Computed values

[PBE0] ordered Sn0.25Si0.75 in P3m1, P on the Sn site, substitution level 1/9: maximum local spin moment = 0.062 μ_B